DFT results

Calculations on La2YAu (Imm2) with DFT (r2SCAN) yield a first-neighbor distance r(Y–Au) of 2.93 Å and a first-neighbor distance r(La–Au) of 3.21 Å.
Calculations on Sc3ZnO (Cmcm) with DFT (r2SCAN) yield an elastic constant C11 of 197 GPa, an elastic constant C12 of 56.8 GPa, an elastic constant C13 of 59.8 GPa, an elastic constant C22 of 157 GPa, an elastic constant C23 of 71.8 GPa and an elastic constant C33 of 190 GPa.